According to DFT-r2SCAN, Ca2Pt5AuAl4 (Cmmm) (-0.75% uniaxial strain along [001]) has an E_strain of 0.772 meV atom⁻¹ and a longitudinal stress in uniaxial tension (+) or compression (−) of -1.765 GPa.
According to SG4, barium calcium arsenide (BaCaAs2) (P-6m2) (uniaxial [1-100] strain of +2%) has an E_strain of 2.067 meV atom⁻¹ and a longitudinal stress in uniaxial tension (+) or compression (−) of 1.132 GPa.
At the MACE-MPA-0 (machine-learned potential) level, Pb2Sn2SeTe3 (R3m) (+1% biaxial strain in the (0001) plane) shows an E_strain of 1.059 meV atom⁻¹ and an average in-plane normal stress (+ tensile, − compressive) of 0.516 GPa.
At the DFT-PBEsol level, Al3 B1 Ga1 P5 (R3m) (+2% biaxial strain parallel to (0001)) shows an E_strain of 8.633 meV atom⁻¹ and an average in-plane normal stress (+ tensile, − compressive) of 3.617 GPa.